Crystal & Space group & Functional & Result \\
\hline
Sr2Pd5As2 & P4/mmm & r2SCAN & Pd 4d orbital occupancy per atom 9.4; palladium 4d band centre (filled states only, Fermi level at zero) -2.88 eV; As 4s orbital occupancy per atom 1.6; arsenic 4s band centre (filled states only, Fermi level at zero) -11.62 eV; As 4p orbital occupancy per atom 3.8; arsenic 4p band centre (filled states only, Fermi level at zero) -3.72 eV \\
V4Al2CN & P-3m1 & r2SCAN & V 3d orbital occupancy per atom 3.8; vanadium 3d band centre (filled states only, Fermi level at zero) -2.61 eV; Al 3p orbital occupancy per atom 2.3; aluminum 3p band centre (filled states only, Fermi level at zero) -3.62 eV; C 2p orbital occupancy per atom 3.2; carbon 2p band centre (filled states only, Fermi level at zero) -4.66 eV \\
Hf8NiIr3 & C222 & r2SCAN & Hf 5d orbital occupancy per atom 3.0; hafnium 5d band centre (filled states only, Fermi level at zero) -2.16 eV; Ni 3d orbital occupancy per atom 8.8; nickel 3d band centre (filled states only, Fermi level at zero) -2.46 eV; Ir 5d orbital occupancy per atom 7.9; iridium 5d band centre (filled states only, Fermi level at zero) -3.67 eV \\
Er4Ni13C4 (erbium nickel carbide) & Cmmm & r2SCAN & Er 5d orbital occupancy per atom 2.2; erbium 5d band centre (filled states only, Fermi level at zero) -2.95 eV; Ni 3d orbital occupancy per atom 8.8; nickel 3d band centre (filled states only, Fermi level at zero) -2.19 eV; C 2p orbital occupancy per atom 3.5; carbon 2p band centre (filled states only, Fermi level at zero) -5.68 eV \\
Ag2Au2Ge (silver gold germanide) & C2/m & r2SCAN & Ag 4d orbital occupancy per atom 9.8; silver 4d band centre (filled states only, Fermi level at zero) -4.82 eV; Au 5d orbital occupancy per atom 9.7; gold 5d band centre (filled states only, Fermi level at zero) -4.76 eV; Ge 4s orbital occupancy per atom 1.8; germanium 4s band centre (filled states only, Fermi level at zero) -8.30 eV \\
Y2RhIrSi4 (yttrium rhodium iridium silicide) & Amm2 & r2SCAN & Si 3p orbital occupancy per atom 2.8; silicon 3p band centre (filled states only, Fermi level at zero) -3.75 eV \\
NaSr2PuTe4 (sodium strontium plutonium telluride) & P2/m & r2SCAN+rVV10 & Pu 6d orbital occupancy per atom 2.1; Pu 5f orbital occupancy per atom 5.3; Pu 5f-band center vs. VBM (occupied states) -0.82 eV; Te 5s orbital occupancy per atom 1.7; Te 5s-band center vs. VBM (occupied states) -10.17 eV; Te 5p orbital occupancy per atom 5.0 \\
Rb5Cr2S6 & C2/c & r2SCAN+rVV10 & Rb 4p orbital occupancy per atom 6.0; Rb 4p-band center vs. VBM (occupied states) -11.44 eV; Cr 3d orbital occupancy per atom 4.8; Cr 3d-band center vs. VBM (occupied states) -2.88 eV; S 3p orbital occupancy per atom 5.0; S 3p-band center vs. VBM (occupied states) -2.81 eV \\